Computed values

According to PBEsol, the point defect Mn_Pt in FeSi-type PtAl (with 3.12% manganese) has a near-Fermi-level density of states (DOS, window half-width ≈ 0.4 eV) of 0.213 states/eV per atom, a spin polarization P close to the Fermi level of -19.94 % and a highest spin moment of any atom of 3.282 μ_B.
According to LDA, the point defect V_Ti× (site 2 of 2) in orthorhombic WTi3O8 (space group Immm) (36-atom simulation cell) has a near-Fermi-level density of states (DOS, window half-width ≈ 0.4 eV) of 0.363 states/eV per atom, a net spin magnetisation per cell of 0.006 μ_B and a highest spin moment of any atom of 0.001 μ_B.